First-principles data

| compound | symmetry | system | functional | remark | d$_{min}$(Cd-Te) at the Cd core [Å] | largest Cd–Te bond distance at the Cd core [Å] | length of the Cd-Cd bond at the Cd dislocation core [Å] |
|---|---|---|---|---|---|---|---|
| CdTe (cadmium telluride) | No. 216 | 60° perfect dislocation, Burgers vector 1/2⟨110⟩, line along ⟨110⟩, glide plane (111), core structure: glide set, with a 5/7 ring and a single period, dipole array with cores 22 Å apart | r2SCAN | not checked against measurements | 2.78 | 3.03 | 2.65 |